Computed values

HSE06-D3(BJ)//r2SCAN+rVV10 gives the reaction O-Si(OEt)3* + OH → O-Si(OEt)2(OCHMe)* + H2O (hydrogen abstraction by a radical; following O-H* + Si(OEt)4 → O-Si(OEt)3* + EtOH; the grafted Si is bonded to one O of the surface) on α-cristobalite SiO2(101) with a single-silanol surface concentration of 4.9 × 10¹⁴ cm⁻² (computational cell spanning 1.63 nm^2) a computed thin-slab Eg including surface states prior to reaction of 7.06 eV, a highest occupied level of the slab relative to the vacuum level before the reaction of -8.00 eV, a vacuum-referenced LUMO level of the slab prior to the reaction of -0.94 eV, a computed post-reaction bandgap of the thin slab with surface states included and any volatile product desorbed of 3.67 eV, a vacuum-aligned highest occupied eigenvalue of the slab in the final state without any gas-phase product of -4.85 eV and a slab LUMO energy relative to vacuum after the reaction step (any gaseous product removed) of -1.17 eV.
HSE06-D3(BJ)//r2SCAN+rVV10 predicts that the etch step (*Si)(*SiH)2Si(OCH3) + HCl(g) → (*Si)(*SiH)SiCl(OCH3) + *SiH2 (HCl breaking the Si-Si chain bond) on Si(110) with a single hydrogen atom chemisorbed on each first-layer silicon atom (lateral cell size: 1.25 nm²) (remark: its k-points omit Γ, so the gap may be too wide) has a computed Eg of the thin slab before reaction, surface states included of 2.52 eV, a highest occupied level of the slab relative to the vacuum level before reaction of -5.30 eV, an E_LUMO − E_vac of the slab before reaction of -2.78 eV, a computed Eg of the thin slab at the TS, surface states included of 2.45 eV and a computed E_gap (thin slab, incl. surface states, products adsorbed) of 2.49 eV.
HSE06-D3(BJ)//r2SCAN+rVV10 gives the etch step (*GeH)(*Si)2Si(OH) + HCl(g) → (*GeH)(*Si)2SiCl + H2O(g) (HCl replacing OH) on (100)-oriented Si0.5Ge0.5 with every surface dimer passivated as Si–OH and Ge–H, on alternate sides of the dimer row (silicon atom with starting bonds of 1.66 Å to oxygen, 2.35 and 2.36 Å to silicon and 2.47 Å to germanium, losing the 1.66 Å bond, 1.22 nm² simulation cell) (remark: its k-points omit Γ, so the gap may be too wide; one random arrangement of the alloy) a computed Eg of the thin slab before reaction, surface states included of 1.89 eV, a highest occupied level of the slab relative to the vacuum level before reaction of -4.99 eV, an E_LUMO − E_vac of the slab before reaction of -3.10 eV, a computed Eg of the thin slab at the TS, surface states included of 1.88 eV, a computed Eg (thin slab with surface states, after the step, any gaseous product desorbed) of 1.91 eV and a vacuum-aligned highest occupied level of the product slab, free of gaseous products of -5.19 eV.
r2SCAN+rVV10 predicts that the reaction B-N-H* + Ti(NMe2)4 → B-N-Ti(NMe2)3* + HNMe2 (next cycle's ligand exchange; following N-H* + BCl3 → N-BCl2* + HCl and then N-BCl2* + NH3 → N-BCl(NH2)* + HCl and then N-BCl(NH2)* + NH3 → N-B(NH2)2* + HCl; the grafted B is bonded to one NH of the surface) on β-Si3N4(0001) slab with 6.0 NH2 and 6.0 NH surface sites per nm² (computational cell spanning 1.50 nm^2) has a computed thin-slab Eg including surface states prior to reaction of 3.72 eV and a computed post-reaction bandgap of the thin slab with surface states included and any volatile product desorbed of 3.11 eV.
HSE06-D3(BJ)//r2SCAN+rVV10 predicts that the reaction SiH4 → SiH3* + H* (dissociative adsorption) on bare α-Al2O3(0001) (computational cell spanning 1.37 nm^2) has a computed thin-slab Eg including surface states prior to reaction of 6.16 eV, a highest occupied level of the slab relative to the vacuum level before the reaction of -7.44 eV and a vacuum-referenced LUMO level of the slab prior to the reaction of -1.28 eV.